First-principles data

Crystal; Space group; System; Functional; Remark; Result
wurtzite-derived BeSiN2; -; Mo_Si center, 1 in 8; HISS; doubtful: the result may have an error that comes from the set-up or the analysis; largest atomic spin magnetic moment 1.172 μB
PdAuAgCu; No. 99; Zn_Au center, 1 in 8; r2SCAN; -; substitutional energy -0.14 eV
AgCu2I4; No. 82; Br_I center, 1 in 20; TM; doubtful: it includes the strain energy of another functional's geometry; substitutional energy -0.14 eV
BaRh2Zn2; No. 139; Cs_Ba center, 1 in 5; r2SCAN; -; density of states N(E) averaged over approximately EF ± 0.4 eV 0.516 states/eV per atom
VCr2; I4/mmm; -; PBEsol+DMFT; -; calculated band-gap energy 0.00 eV
Nb2W2S3Se5; No. 6; -; r2SCAN+D3(BJ); -; density of states N(E) averaged over approximately EF ± 0.4 eV 0.385 states/eV per atom
Ru3PtNi3Ge4; No. 156; neutral O_i center, 33-atom cell; r2SCAN; -; maximum change in position of a host atom 2.195 Å
Nb4Au; No. 12; (001) slab, 21.7 Å film; HSEsol; -; calculated band-gap energy 0.00 eV
ZrTaIr2Si2; No. 11; Ge_Si center (9-fold site), 1 in 8; PET-OMAD-S (machine-learned potential); -; substitutional energy 0.85 eV
AsP; No. 10; two-dimensional (2D) nanosheet, 2 layers; PBEsol+D3(BJ); -; CBM depth below vacuum 4.38 eV
Au3Ag7In2; No. 156; neutral Au_i center, 48-atom cell; r2SCAN; doubtful: the cell, or its vacuum, may be too small for this result; maximum change in position of a host atom 1.963 Å
SrCa2Ga2; No. 127; -; PBEsol; -; "unit-cell parameter a 8.172 Å; c-axis length 4.350 Å; theoretical density 3.513 g/cc; average nearest-neighbor distance ⟨dNN⟩ 2.980 Å; shortest interatomic distance 2.596 Å"